Calculations on the (100) surface of AuSn (Pnma) (17.3 Å film) with r2SCAN+rVV10 yield a WF of 4.44 eV. Calculations on the (112̄0) surface plane of AlSnS₂ (#166) (3.5 Å film) with DFT (PBEsol) (remark: doubtful) yield a WF of 4.90 eV. Calculations on the (001) surface plane of PtCu₅Zn₆ (#71) (11.5 Å film) with SG4 yield a WF of 4.46 eV. Calculations on the (110) surface of TiTaNbRu3 (P4mm) (4.3 Å film) with HSE06 hybrid DFT yield a WF of 4.44 eV. Calculations on the (0001) surface of TaNb2Co9 (R-3m) (12.3 Å film) with r2SCAN meta-GGA yield a WF of 4.87 eV. With mBEEF, we obtain for the (112̄0) surface plane of Ni₃GeSi (#187) (7.6 Å film) a WF of 5.01 eV. With DFT (PBEsol), we obtain for the (100) surface of NbNi2Si2 (I4/mmm) (7.2 Å film) a WF of 4.89 eV. Calculations on the (112̄0) surface plane of Cr₂AlC (#160) (4.2 Å film) with r2SCAN meta-GGA (remark: doubtful) yield a WF of 3.98 eV.